Simulation summary

We ran r2SCAN+U on V$_{4}$FeMgO$_{12}$ (P2/m, No. 10) and found that its bulk modulus is 59 GPa.

When lithiomarsturite (LiCa$_{2}$Mn$_{2}$Si$_{5}$O$_{15}$H) is calculated with r2SCAN+U, the bulk modulus is 101 GPa.

We ran r²SCAN on ordered Hf$_{0.5}$Zr$_{1.5}$WRe$_{3}$ (P3m1, No. 156) and found that its bulk modulus is 256 GPa.

We ran r2SCAN+rVV10 on Ti$_{4}$ScMnSe$_{12}$ (P-31m, No. 162) and found that its bulk modulus is 40 GPa.

We ran r²SCAN on Co2HfGe (P63/mmc) and found that its bulk modulus is 161 GPa.

We ran r²SCAN on Y$_{3}$Tl$_{5}$S$_{12}$ (C2/m, No. 12) and found that its bulk modulus is 38 GPa.

When Mn$_{2}$Ni$_{3}$GeO$_{8}$ (R3m, No. 160) is calculated with r2SCAN+U, the bulk modulus is 180 GPa.

We ran r²SCAN on Co$_{2}$MnB$_{2}$ (Cmmm, No. 65) and found that its bulk modulus is 194 GPa.